FeRh<sub>2</sub>Al<sub>3</sub> [P4/mmm] / DFT (r2SCAN) / bulk modulus K: 161 GPa
Ta<sub>4</sub>MoC<sub>4</sub> [I4/m] / DFT (r2SCAN) / avg. Bader charge (Ta): 1.78 e / avg. Bader charge (Mo): 0.67 e / avg. Bader charge (C): -1.95 e